Calculated properties

Within LC-ωPBE-D3(BJ)/SMD//B3LYP-D4, the aqueous cleavage of the Ga-O bond of Ga(OH)2(H2O)-OZn(OH)(H2O)2 (a cluster model of an oxide of In, Ga, Zn or Sn, such as IGZO or ITO) by H3PO4 (3 further explicit waters, etchant at 1 mol/L, direct path with no adduct) (remark: this method missed its lab check; includes the metal's uptake of water; the metal may hold too few waters; forms with a further bridge, which can be much lower, were left out) is found to have a ΔG(separated reactants → reactant complex) at 25 °C of -51.0 kJ/mol, a ΔG(TS) relative to separated reactants (Ga–O formation, Ga–O scission, H transfer, 25 °C) of -9.4 kJ/mol and a G(product complex) − G(separated reactants) at 25 °C of -60.1 kJ/mol.

Within r2SCAN-D4/SMD//B3LYP-D4, solution-phase (water) cleavage of Si-H in cluster SiH2(CH3)-H representing H-rich SiC or SiCO, by OH⁻ (associative pathway, 3 additional explicit waters, etchant concentration 1 mol/L) (remark: this method missed its lab check) is found to have a ΔG(separated reactants → reactant complex) at 25 °C of 26.1 kJ/mol, a free energy of the Si–O bond-forming transition state TS1 relative to the isolated reactants at 25 °C of 54.1 kJ/mol, a Gibbs free energy of the first intermediate (adduct) relative to the separated reactants at 25 °C of 49.3 kJ/mol, a Gibbs energy of the Si–H cleavage transition state (TS2) at 25 °C measured from the reactants at infinite separation of 61.6 kJ/mol, a second-intermediate free energy referenced to the free reactants (bond broken, entering group bonded to the centre, 25 °C) of 31.8 kJ/mol and a free energy of the H-transfer transition state TS3 relative to the isolated reactants at 25 °C of 26.5 kJ/mol.

Within LC-ωPBE-D3(BJ)/SMD//B3LYP-D4, the B-O bond-breaking reaction in wet etching of borosilicate glass (modeled as a B(OH)2-OSi(OH)3 cluster) by aqueous OH⁻ (associative pathway, 6 additional explicit waters, etchant concentration 1 mol/L) (remark: this method missed its lab check) is found to have a ΔG(separated reactants → reactant complex) at 25 °C of -27.9 kJ/mol, a free energy of the B–O bond-forming transition state TS1 relative to the isolated reactants at 25 °C of 5.9 kJ/mol, a Gibbs free energy of the first intermediate (adduct) relative to the separated reactants at 25 °C of -3.1 kJ/mol, a G(TS2, 2 H transfers) − G(separated reactants) at 25 °C of -0.5 kJ/mol, a G_rel of intermediate 2 (adduct, 25 °C, reference: reactants at infinite separation) of -36.8 kJ/mol and a Gibbs energy ΔG of the B–O bond-breaking transition state TS3 at 25 °C referenced to infinitely separated reactants of 9.3 kJ/mol.

the aqueous cleavage of the Ti-N bond of Ti(OH)3-NHTi(OH)3 (a cluster model of the oxidised surface of a nitride of Ti) by acetic acid (3 extra explicit H2O, [etchant] = 1 M, incoming ligand coordinates to the metal first) was studied in ωB97M-V/SMD//B3LYP-D4 (remark: this method missed its lab check; includes the metal's uptake of water; the metal may hold too few waters; forms with a further bridge, which can be much lower, were left out), where its ΔG(separated reactants → reactant complex) at 25 °C equals -42.7 kJ/mol, its free energy of the Ti–O bond-forming transition state TS1 relative to the isolated reactants at 25 °C equals -17.1 kJ/mol, its G(intermediate) − G(separated reactants) at 25 °C (bond intact, new non-aqua ligand on the metal) equals -47.2 kJ/mol and its G(product complex) − G(separated reactants) at 25 °C equals -99.9 kJ/mol.

Within LC-ωPBE-D3(BJ)/SMD//B3LYP-D4, the breaking of the In-N bond in a cluster model of InN, In(OH)2(H2O)-NHIn(OH)2(H2O), on reaction with F⁻ in the aqueous phase (3 extra explicit H2O, [etchant] = 1 M, incoming ligand coordinates to the metal first) (remark: this method missed its lab check; includes the metal's uptake of water; the metal may hold too few waters; forms with a further bridge, which can be much lower, were left out) is found to have a ΔG(separated reactants → reactant complex) at 25 °C of -11.4 kJ/mol, a free energy of the In–F bond-forming transition state TS1 relative to the isolated reactants at 25 °C of 16.6 kJ/mol, a Gibbs energy of the In–N cleavage transition state (TS2) at 25 °C measured from the reactants at infinite separation of 42.2 kJ/mol and a G(product complex) − G(separated reactants) at 25 °C of -31.2 kJ/mol.

Within r2SCAN-D4/SMD//B3LYP-D4, the aqueous cleavage of the Si-O bond of Si(C6H5)(OH)2-OSiH3 (a cluster model of a low-k film or a silane's monolayer) by HF with H3O⁺ (3 further explicit waters, etchant at 1 mol/L, its parts already together, associative path) (remark: this method missed its lab check) is found to have a ΔG(separated reactants → reactant complex) at 25 °C of 14.1 kJ/mol, a ΔG_TS1 vs. isolated reactants (Si–F bond making plus 2 H transfers, T = 25 °C) of 50.2 kJ/mol, a Gibbs free energy of the first intermediate (adduct) relative to the separated reactants at 25 °C of 25.2 kJ/mol, a ΔG‡(TS2, H transfer) measured from the separated reactants at 25 °C of 40.0 kJ/mol, a G_rel of intermediate 2 (adduct, 25 °C, reference: reactants at infinite separation) of 38.8 kJ/mol and a free energy of the H-transfer transition state TS3 relative to the isolated reactants at 25 °C of 40.1 kJ/mol.

Within DLPNO-CCSD(T)/CBS//B3LYP-D4 plus ωB97M-V/SMD solvation, the aqueous cleavage of the Si-C bond of SiF3-CH=CH2 (a cluster model of a low-k film, as made or after a plasma) by HF (associative pathway, 3 additional explicit waters, etchant concentration 1 mol/L) (remark: this method missed its lab check) is found to have a ΔG(separated reactants → reactant complex) at 25 °C of 36.8 kJ/mol, a Gibbs free energy of the intermediate (adduct) relative to the separated reactants at 25 °C of 20.9 kJ/mol, a ΔG(TS2) vs. separated reactants (Si–C scission, 2 H transfers, 25 °C) of 119.2 kJ/mol and a G(product complex) − G(separated reactants) at 25 °C of -78.4 kJ/mol.

Within ωB97M-V/SMD//B3LYP-D4, the aqueous oxidation of the Ge-H bond of Ge(GeH3)3-H (a cluster model of germanium) by H2O2 with F⁻ (3 extra explicit H2O, preassociated etchant at 1 mol/L, concerted oxidation) (remark: this method missed its lab check) is found to have a ΔG(separated reactants → reactant complex) at 25 °C of 17.5 kJ/mol and a G(product complex) − G(separated reactants) at 25 °C of -330.7 kJ/mol.

Si-Si oxidation in the SiH(SiH3)2-SiH3 silicon cluster model by H2O2(aq) (6 extra explicit H2O, [etchant] = 1 M, multistep oxidation pathway) was studied in ωB97M-V/SMD//B3LYP-D4 (remark: this method missed its lab check), where its ΔG(separated reactants → reactant complex) at 25 °C equals 31.2 kJ/mol, its ΔG_TS1 vs. isolated reactants (Si–O bond making plus 2 H transfers, T = 25 °C) equals 97.8 kJ/mol, its ΔG(INT) vs. separated reactants (bond intact, 25 °C) equals 91.0 kJ/mol, its second transition-state free energy at 25 °C for silicon–oxygen bond formation with hydrogen transfer and cleavage of the Si–Si and O–O bonds, referenced to infinitely separated reactants equals 122.7 kJ/mol and its G(product complex) − G(separated reactants) at 25 °C equals -448.7 kJ/mol.

Within LC-ωPBE-D3(BJ)/SMD//B3LYP-D4, the aqueous cleavage of the Si-Si bond of Si(OH)-Si at a corner of a ten-atom silicon cage capped with H, as on a (111) face (a cluster model of silicon), by OH⁻ with N(CH3)4⁺ (1 M pre-complexed etchant, +3 explicit H2O, direct reaction, no adduct formed) (remark: this method missed its lab check) is found to have a ΔG(separated reactants → reactant complex) at 25 °C of -23.0 kJ/mol, a ΔG(TS1) vs. separated reactants (Si-O forms, Si-Si breaks, H transfer, 25 °C) of 50.8 kJ/mol, a ΔG of the intermediate vs. separated reactants (bond broken, new group bound to the center, 25 °C) of 18.5 kJ/mol, a ΔG‡(TS2, H transfer) measured from the separated reactants at 25 °C of 28.6 kJ/mol and a G(product complex) − G(separated reactants) at 25 °C of -74.5 kJ/mol.

the aqueous-phase oxidation of Si(OH)3-Ge(SiH3)3 (a model cluster for SiGe) with H2O2 at the Si-Ge bond (3 extra explicit H2O, [etchant] = 1 M, multistep oxidation pathway) was studied in ωB97M-V/SMD//B3LYP-D4 (remark: this method missed its lab check), where its ΔG(separated reactants → reactant complex) at 25 °C equals 19.2 kJ/mol, its Gibbs free energy of the intermediate (adduct) relative to the separated reactants at 25 °C equals 73.0 kJ/mol, its TS2 Gibbs energy relative to the reactant asymptote, Ge-O forming, Si-Ge breaking, O-O breaking, 2 H transfers, 25 °C equals 86.1 kJ/mol and its G(product complex) − G(separated reactants) at 25 °C equals -432.7 kJ/mol.

the aqueous cleavage of the Sn-O bond of Sn(CH3)(OH)2-OSn(OH)2CH3 (a cluster model of a tin-oxo resist) by HO2⁻ (keeping its O-O bond) (3 extra explicit H2O, [etchant] = 1 M, incoming ligand coordinates to the metal first) was studied in LC-ωPBE-D3(BJ)/SMD//B3LYP-D4 (remark: this method missed its lab check; includes the metal's uptake of water; the metal may hold too few waters; forms with a further bridge, which can be much lower, were left out), where its ΔG(separated reactants → reactant complex) at 25 °C equals -55.0 kJ/mol, its ΔG_TS1 vs. isolated reactants (Sn–O bond making plus 2 H transfers, T = 25 °C) equals -21.9 kJ/mol, its G(intermediate) − G(separated reactants) at 25 °C (bond intact, new non-aqua ligand on the metal) equals -43.5 kJ/mol, its Gibbs energy of the Sn–O cleavage transition state (TS2) at 25 °C measured from the reactants at infinite separation equals -19.6 kJ/mol and its G(product complex) − G(separated reactants) at 25 °C equals -22.9 kJ/mol.

In-N bond breaking by OH⁻(aq) in InN modeled as an InCl2(H2O)-NHIn(OH)2(H2O) cluster (1 M etchant, +3 explicit H2O, hydrolytic cleavage) was studied in LC-ωPBE-D3(BJ)/SMD//B3LYP-D4 (remark: this method missed its lab check; includes the metal's uptake of water; the metal may hold too few waters; forms with a further bridge, which can be much lower, were left out), where its ΔG(separated reactants → reactant complex) at 25 °C equals -46.6 kJ/mol, its relative Gibbs free energy of the In–N cleavage TS at 25 °C (separated reactants = 0) equals 13.3 kJ/mol and its G(product complex) − G(separated reactants) at 25 °C equals -58.3 kJ/mol.

Within ωB97M-V/SMD//B3LYP-D4, the reaction of Si(OSiH3)(SiH3)2-H with water, assisted by H3PO4, in aqueous solution that breaks the Si-H bond (a cluster representing silicon's native oxide) (associative pathway, 3 additional explicit waters, etchant concentration 1 mol/L) (remark: this method missed its lab check) is found to have a ΔG(separated reactants → reactant complex) at 25 °C of 25.8 kJ/mol, a free energy of the Si–O bond-forming transition state TS1 relative to the isolated reactants at 25 °C of 88.5 kJ/mol, a Gibbs free energy of the first intermediate (adduct) relative to the separated reactants at 25 °C of 80.5 kJ/mol, a G_rel of intermediate 2 (adduct, 25 °C, reference: reactants at infinite separation) of 94.0 kJ/mol, a Gibbs energy of the third transition state relative to the separated reactants (Si-H breaks and 2 H transfers, 25 °C) of 104.2 kJ/mol and a G(product complex) − G(separated reactants) at 25 °C of -42.7 kJ/mol.

Within PBE0-D3(BJ)/SMD//B3LYP-D4, the aqueous oxidation of the Ge-Ge bond of Ge(OH)3-GeH3 (a cluster model of germanium) by H2O2 with HCl (3 further explicit waters, etchant at 1 mol/L, its parts already together, multistep oxidation) (remark: this method missed its lab check) is found to have a ΔG(separated reactants → reactant complex) at 25 °C of 10.8 kJ/mol, a free energy ΔG at 25 °C of the first activated complex, in which Ge-Cl forms as Ge-Ge breaks, taking the separated reactants as zero of 52.6 kJ/mol, a Gibbs free energy of the intermediate (bond cleaved, nothing in its place) relative to the separated reactants at 25 °C of 42.2 kJ/mol, a Gibbs energy of the second transition state relative to the separated reactants (2 Ge-O bonds form, Ge-Cl breaks and O-O breaks, 25 °C) of 112.5 kJ/mol and a G(product complex) − G(separated reactants) at 25 °C of -350.6 kJ/mol.

Within LC-ωPBE-D3(BJ)/SMD//B3LYP-D4, Si-O bond breaking by HF(aq) in SiO2 modeled as a Si(OH)2F-OSi(OH)3 cluster (associative pathway, 6 additional explicit waters, etchant concentration 1 mol/L) (remark: this method missed its lab check) is found to have a ΔG(separated reactants → reactant complex) at 25 °C of 9.8 kJ/mol, a free energy of the Si–F bond-forming transition state TS1 relative to the isolated reactants at 25 °C of 35.5 kJ/mol, a Gibbs free energy of the first intermediate (adduct) relative to the separated reactants at 25 °C of 11.1 kJ/mol, a ΔG‡(TS2, H transfer) measured from the separated reactants at 25 °C of 37.0 kJ/mol, a G_rel of intermediate 2 (adduct, 25 °C, reference: reactants at infinite separation) of 38.0 kJ/mol and a Gibbs energy ΔG of the Si–O bond-breaking transition state TS3 at 25 °C referenced to infinitely separated reactants of 41.3 kJ/mol.

Al-N bond breaking by HF(aq) in AlN modeled as an AlCl2(H2O)-NHAl(OH)2(H2O) cluster (3 extra explicit H2O, [etchant] = 1 M, incoming ligand coordinates to the metal first) was studied in r2SCAN-D4/SMD//B3LYP-D4 (remark: this method missed its lab check; includes the metal's uptake of water; the metal may hold too few waters; forms with a further bridge, which can be much lower, were left out), where its ΔG(separated reactants → reactant complex) at 25 °C equals -24.5 kJ/mol, its ΔG at 25 °C from the separated reactants to the first transition state (Al–F bond formation with hydrogen transfer) equals 5.2 kJ/mol, its G(intermediate) − G(separated reactants) at 25 °C (bond intact, new non-aqua ligand on the metal) equals -48.6 kJ/mol, its Gibbs energy of the Al–N cleavage transition state (TS2) at 25 °C measured from the reactants at infinite separation equals 8.4 kJ/mol and its G(product complex) − G(separated reactants) at 25 °C equals -106.1 kJ/mol.

hydrolytic cleavage of the gallium–nitrogen bond of the GaN model compound Ga(OH)F(H2O)-NHGa(OH)2(H2O) by H3O⁺ in aqueous acid (1 M etchant, +3 explicit H2O, hydrolytic cleavage) was studied in r2SCAN-D4/SMD//B3LYP-D4 (remark: this method missed its lab check; includes the metal's uptake of water; the metal may hold too few waters; forms with a further bridge, which can be much lower, were left out), where its ΔG(separated reactants → reactant complex) at 25 °C equals -30.1 kJ/mol, its relative free energy of the transition state with respect to the separated reactants, Ga-N scission and H transfer at 25 °C equals 43.2 kJ/mol and its G(product complex) − G(separated reactants) at 25 °C equals -41.7 kJ/mol.

Within ωB97M-V/SMD//B3LYP-D4, the Si-Si bond-cleavage reaction of Si(OH)3-SiH2PH2 with HF2⁻ in aqueous medium (P-doped Si cluster model) (associative pathway, 3 additional explicit waters, etchant concentration 1 mol/L) (remark: this method missed its lab check) is found to have a ΔG(separated reactants → reactant complex) at 25 °C of 9.3 kJ/mol, a ΔG at 25 °C from the separated reactants to the first transition state (Si–F bond formation with hydrogen transfer) of 45.8 kJ/mol, a Gibbs free energy of the first intermediate (adduct) relative to the separated reactants at 25 °C of 34.2 kJ/mol, a free energy of the second transition state (Si–Si bond breaking) with respect to the isolated reactants at 25 °C of 53.3 kJ/mol, a second-intermediate free energy referenced to the free reactants (bond broken, entering group bonded to the centre, 25 °C) of 30.7 kJ/mol and a G(product complex) − G(separated reactants) at 25 °C of -110.8 kJ/mol.

Within LC-ωPBE-D3(BJ)/SMD//B3LYP-D4, the aqueous cleavage of the Si-N bond of Si(SiH3)3-NHSiH3 (a cluster model of silicon-rich nitride) by acid hydrolysis with H3O⁺ (associative pathway, 3 additional explicit waters, etchant concentration 1 mol/L) (remark: this method missed its lab check) is found to have a ΔG(separated reactants → reactant complex) at 25 °C of 20.5 kJ/mol, a Gibbs free energy of the intermediate (adduct) relative to the separated reactants at 25 °C of 31.1 kJ/mol and a G(product complex) − G(separated reactants) at 25 °C of -15.5 kJ/mol.

Within ωB97M-V/C-PCM//B3LYP-D4, the hydrolysis of the Si-Si bond in Si(SiH3)F2-SiH3 (a cluster model of silicon) in aqueous solution (microsolvated by 4 additional waters, in pure water, associative channel) (remark: this method missed its lab check) is found to have a ΔG(separated reactants → reactant complex) at 25 °C of 29.9 kJ/mol, a ΔG at 25 °C from the separated reactants to the first transition state (Si–O bond formation with hydrogen transfer) of 48.4 kJ/mol, a Gibbs free energy of the intermediate (adduct) relative to the separated reactants at 25 °C of 41.2 kJ/mol, a G_rel(TS2) for Si-Si scission and H transfer (T = 25 °C, isolated reactants = 0) of 87.4 kJ/mol and a G(product complex) − G(separated reactants) at 25 °C of -99.8 kJ/mol.

Within ωB97M-V/SMD//B3LYP-D4, the aqueous cleavage of the Si-O bond of Si(CH3)(OH)2-OSiH3 (a cluster model of a low-k organosilicate) by acetic acid (associative pathway, 3 additional explicit waters, etchant concentration 1 mol/L) (remark: this method missed its lab check) is found to have a ΔG(separated reactants → reactant complex) at 25 °C of 14.1 kJ/mol, a ΔG at 25 °C from the separated reactants to the first transition state (Si–O bond formation with hydrogen transfer) of 80.9 kJ/mol, a Gibbs free energy of the intermediate (adduct) relative to the separated reactants at 25 °C of 79.9 kJ/mol, a Gibbs energy of the Si–O cleavage transition state (TS2) at 25 °C measured from the reactants at infinite separation of 82.0 kJ/mol and a G(product complex) − G(separated reactants) at 25 °C of 45.7 kJ/mol.

the aqueous cleavage of the Si-Ge bond of Si(OH)3-GeH3 (a cluster model of SiGe) by HF2⁻ with NH4⁺ (3 further explicit waters, etchant at 1 mol/L, its parts already together, associative path) was studied in LC-ωPBE-D3(BJ)/SMD//B3LYP-D4 (remark: this method missed its lab check), where its ΔG(separated reactants → reactant complex) at 25 °C equals 11.7 kJ/mol, its free energy of the Si–F bond-forming transition state TS1 relative to the isolated reactants at 25 °C equals 43.2 kJ/mol, its Gibbs free energy of the first intermediate (adduct) relative to the separated reactants at 25 °C equals 36.0 kJ/mol, its Gibbs energy of the Si–Ge cleavage transition state (TS2) at 25 °C measured from the reactants at infinite separation equals 61.1 kJ/mol, its second-intermediate free energy referenced to the free reactants (bond broken, entering group bonded to the centre, 25 °C) equals 39.9 kJ/mol and its Gibbs free energy change at 25 °C from the separated reactants to the third transition state (2 H transfers) equals 44.8 kJ/mol.

aqueous hydrolysis of the Si–O bond in the Al silicate model cluster Si(OH)3-OAl(OH)2(H2O) with the assistance of H3PO4 (associative pathway, 3 additional explicit waters, etchant concentration 1 mol/L) was studied in ωB97M-V/C-PCM//B3LYP-D4 (remark: this method missed its lab check; includes the metal's uptake of water; the metal may hold too few waters; forms with a further bridge, which can be much lower, were left out), where its ΔG(separated reactants → reactant complex) at 25 °C equals -20.4 kJ/mol, its ΔG at 25 °C from the separated reactants to the first transition state (Si–O bond formation with hydrogen transfer) equals 50.8 kJ/mol, its Gibbs free energy of the first intermediate (adduct) relative to the separated reactants at 25 °C equals 33.5 kJ/mol, its ΔG‡(TS2, H transfer) measured from the separated reactants at 25 °C equals 68.2 kJ/mol, its G_rel of intermediate 2 (adduct, 25 °C, reference: reactants at infinite separation) equals 31.5 kJ/mol and its Gibbs energy ΔG of the Si–O bond-breaking transition state TS3 at 25 °C referenced to infinitely separated reactants equals 39.6 kJ/mol.